formula & space group & case & method & ΔE_hydrolysis (to HF) [eV per H₂O] \\
\hline
MnF2 & Pbcn & anion: F & r2SCAN+U & 0.50 \\